{"formula": "complexation reaction [Ce(H2O)8]³⁺ + C2H6O7P2²⁻ = [Ce(C2H6O7P2)(H2O)6]⁺ + 2 H2O in water", "case": "ligand, in any protonation state: 1-hydroxyethane-1,1-diphosphonate", "xc": "PBE0-D3(BJ)/SMD//B3LYP-D4 with 12 explicit outer waters", "remark": "the same calculation in ωB97M-V/SMD missed its lab check; the method's mean absolute error on like measurements is 3.3 log units", "decadic logarithm of the complexation constant at 25 °C": 10.4}
{"formula": "complexation reaction [Ce(H2O)8]³⁺ + C4H5NO4²⁻ = [Ce(C4H5NO4)(H2O)6]⁺ + 2 H2O in water", "case": "ligand, in any protonation state: iminodiacetate", "xc": "PBE0-D3(BJ)/SMD//B3LYP-D4 with no outer waters", "remark": "the same calculation in ωB97M-V/SMD missed its lab check; the method's mean absolute error on like measurements is 10.0 log units; a structure keeps a stray imaginary mode", "decadic logarithm of the complexation constant at 25 °C": 16.8}
{"formula": "the aqueous equilibrium [VO(H2O)5]²⁺ + C2H4NO2⁻ ⇌ [VO(C2H4NO2)(H2O)3]⁺ + 2 H2O", "case": "ligand, in any protonation state: glycinate", "xc": "ωB97M-V/SMD//B3LYP-D4 with no outer waters", "remark": "this method missed its lab check; the method's mean absolute error on like measurements is 9.3 log units", "decadic logarithm of the complexation constant at 25 °C": 19.5, "standard Gibbs free energy of reaction at 25 °C [kJ mol⁻¹]": -111.2}
{"formula": "ligand substitution [Ga(H2O)6]³⁺ + C9H6NO⁻ → [Ga(C9H6NO)(H2O)4]²⁺ + 2 H2O in water", "case": "ligand, in any protonation state: 8-hydroxyquinolinate", "xc": "LC-ωPBE-D3(BJ)/SMD//B3LYP-D4 with no outer waters", "remark": "the same calculation in ωB97M-V/SMD missed its lab check; the method's mean absolute error on like measurements is 10.4 log units", "decadic logarithm of the complexation constant at 25 °C": 29.2}
{"formula": "aqueous equilibrium [Ce(H2O)8]³⁺ + C2F3O2⁻ ⇌ [Ce(C2F3O2)(H2O)8]²⁺", "case": "ligand, in any protonation state: trifluoroacetate", "xc": "LC-ωPBE-D3(BJ)/SMD//B3LYP-D4 with no outer waters", "remark": "the same calculation in ωB97M-V/SMD missed its lab check; the method's mean absolute error on like measurements is 10.4 log units", "decadic logarithm of the complexation constant at 25 °C": 0.5}
{"formula": "Mn(C2H3O2)(H2O)4+ + C2H3O2- = Mn(C2H3O2)2(H2O)3 + H2O (aqueous)", "case": "ligand, in any protonation state: acetate", "xc": "ωB97M-V/SMD//B3LYP-D4 with 12 explicit outer waters", "remark": "this method missed its lab check; the method's mean absolute error on like measurements is 2.5 log units; a structure keeps a stray imaginary mode", "decadic logarithm of the complexation constant at 25 °C": 3.0, "standard Gibbs free energy of reaction at 25 °C [kJ mol⁻¹]": -17.1}
{"formula": "reaction [Mo(H2O)6]³⁺ + C6H5O7³⁻ = [Mo(C6H5O7)(H2O)3] + 3 H2O in water", "case": "ligand, in any protonation state: citrate", "xc": "r2SCAN-D4/SMD//B3LYP-D4 with no outer waters", "remark": "the same calculation in ωB97M-V/SMD missed its lab check; the method's mean absolute error on like measurements is 10.1 log units", "decadic logarithm of the complexation constant at 25 °C": 37.7}
{"formula": "the aqueous equilibrium [Fe(C2H8N2)(H2O)4]²⁺ + C2H8N2 ⇌ [Fe(C2H8N2)2(H2O)2]²⁺ + 2 H2O", "case": "ligand, in any protonation state: ethylenediamine", "xc": "r2SCAN-D4/SMD//B3LYP-D4 with no outer waters", "remark": "the same calculation in ωB97M-V/SMD missed its lab check; the method's mean absolute error on like measurements is 10.1 log units", "decadic logarithm of the complexation constant at 25 °C": 8.4}
{"formula": "aqueous-phase ligand exchange [Co(H2PO4)2(H2O)4] + H2PO4⁻ ⇌ [Co(H2PO4)3(H2O)3]⁻ + H2O", "case": "ligand, in any protonation state: phosphate", "xc": "ωB97M-V/C-PCM//B3LYP-D4 with no outer waters", "remark": "the same calculation in ωB97M-V/SMD missed its lab check", "decadic logarithm of the complexation constant at 25 °C": 5.6}
{"formula": "aqueous equilibrium [Cu(NO3)2(H2O)2]⁻ + NO3⁻ ⇌ [Cu(NO3)3]²⁻ + 2 H2O", "case": "ligand, in any protonation state: nitrate", "xc": "DLPNO-CCSD(T)/CBS//B3LYP-D4 plus ωB97M-V/SMD solvation with no outer waters", "remark": "the same calculation in ωB97M-V/SMD missed its lab check; the method's mean absolute error on like measurements is 9.5 log units", "decadic logarithm of the complexation constant at 25 °C": 1.5}
{"formula": "displacement of 4 H2O from aqueous [Cu(H2O)6]²⁺ by C6H6NO6³⁻ to form [Cu(C6H6NO6)(H2O)2]⁻", "case": "ligand, in any protonation state: nitrilotriacetate", "xc": "PBE0-D3(BJ)/SMD//B3LYP-D4 with no outer waters", "remark": "the same calculation in ωB97M-V/SMD missed its lab check; the method's mean absolute error on like measurements is 10.0 log units", "decadic logarithm of the complexation constant at 25 °C": 35.8}
{"formula": "[Ru(H2O)6]³⁺(aq) + C6H18N4(aq) ⇌ [Ru(C6H18N4)(H2O)2]³⁺(aq) + 4 H2O", "case": "ligand, in any protonation state: triethylenetetramine", "xc": "r2SCAN-D4/SMD//B3LYP-D4 with no outer waters", "remark": "the same calculation in ωB97M-V/SMD missed its lab check; the method's mean absolute error on like measurements is 10.1 log units", "decadic logarithm of the complexation constant at 25 °C": 55.5}